compound & system & method & remark & distance from the attacked P to the double bond's O [Å] & distance from the attacked P to the molecule's attacking H [Å] & distance from the molecule's attacking H to the transferred H [Å] & distance from the double bond's O to the transferred H [Å] \\
\hline
BPSG (Si$_{28}$B$_6$P$_4$O$_{75}$ model, Si:B:P = 14:3:2) & reaction P=O + H2 → P(H)-OH of one molecule with one P=O bond, at one 1.46 Å bond picked for a low transition state, with the attacked P bonded to O at 1.46, O at 1.56, O at 1.57 and O at 1.58 Å, and the double bond's O to 1 P, in the product & r2SCAN+rVV10 & the glass is a bond-switching model & 1.60 & 1.43 & 2.04 & 1.00 \\